DFT results

Within rigid-ion Morse (force field), Zn$_{2}$SiO$_{4}$ phase III is found to have a lowest zone-center optical phonon frequency (negative if imaginary) of 70.96 cm^-1.
Within DFT (PBEsol), CdInAsS (space group R3m) (-1.5% uniaxial strain along [0001]) (remark: doubtful: the gap is so narrow that the bands may be crossed or inverted) is found to have a theoretical E$_{g}$ (direct) of 0.087 eV.
LaTaSi (space group P4/nmm) (on the lattice of LaZrSi) was studied in r2SCAN meta-GGA, where its phonon contribution to the basal-plane electrical resistivity at 300 K equals 64.33 micro-ohm cm, its c-axis electron-phonon resistivity at 300 K equals 112.9 micro-ohm cm, its λ$_{ep}$ equals 0.358 and its electron mean free path at 300 K equals 4.119 nm.
Within r2SCAN meta-GGA, CsRb$_{3}$AuI$_{2}$Cl (space group Pm) is found to have an enthalpy of formation of -1.54 eV/atom.
Within RPA@r²SCAN, CuGaAl (space group I4mm) is found to have an enthalpy of formation of -0.02 eV/atom.
Within PBEsol+U, Li2HgSiSe4 (space group I-42m) is found to have a hole effective mass m$_{h}$* harmonically averaged over directions of 1.271 m0.
Within HSE06 hybrid DFT, Ba$_{2}$Rh (space group P$\bar{3}$m1) (on the lattice of Ba2Au) is found to have a mean density of states in a window of roughly ±0.2 eV centred on E$_{F}$ of 0.672 states/eV per atom and an average Fermi velocity of 4.390 10⁵ m/s.
Sc3RuPt2 (space group P4/mmm) was studied in HSE06 hybrid DFT, where its mean density of states in a window of roughly ±0.2 eV centred on E$_{F}$ equals 0.283 states/eV per atom.
Within DFT (PBEsol), Pb$_{2}$GeSi$_{9}$ (space group P3m1) is found to have a mean density of states in a window of roughly ±0.4 eV centred on E$_{F}$ of 0.212 states/eV per atom, a VRH shear modulus G of 33.49 GPa, a Young's modulus (Voigt–Reuss–Hill average) of 87.01 GPa, an elastic modulus C$_{11}$ of 117.8 GPa, an elastic modulus C$_{12}$ of 55.01 GPa and an elastic modulus C$_{13}$ of 41.19 GPa.
Within HSE06 hybrid DFT, In$_{3}$AlAs$_{3}$Sb (space group Pmm2) (at 0.5 GPa) is found to have a first-shell As bond distance (max.) of 2.666 Å and a volumetric strain of -0.853 %.
CdCuTeF (space group P4/nmm) was studied in HSE06 hybrid DFT, where its average volume per atom equals 18.3 Å^3/atom.
Within RS-DDH, RbAgCl$_{2}$ (space group P4/nmm) is found to have a theoretical band gap of 4.91 eV.
Within r2SCAN meta-GGA, B20 NiSi (space group P213) (-3% biaxial strain in the (001) plane) is found to have a mean density of states in a window of roughly ±0.2 eV centred on E$_{F}$ of 0.249 states/eV per atom, a strain energy E$_{s}$ of 9.448 meV per atom and a direction-averaged in-plane stress σ$_{ip}$ (positive for tension) of -4.433 GPa.
Within HISS, LuRhPtAu (space group Pmmm) is found to have an average volume per atom of 16.8 Å^3/atom.
Within r2SCAN meta-GGA, MgCdZn$_{2}$Se$_{4}$ (space group Amm2) is found to have a static k value of 8.9.
Sb$_{3}$GaS$_{3}$Se$_{3}$ (space group R3) was studied in DFT (PBEsol), where its mass density equals 4.982 g/cc, its avg. NN distance r$_{NN}$ equals 2.551 Å, its length of lattice vector a equals 6.826 Å, its lattice constant c equals 19.04 Å and its ⟨d$_{NN}$⟩ (Sb site, 6-fold coordination) equals 2.818 Å.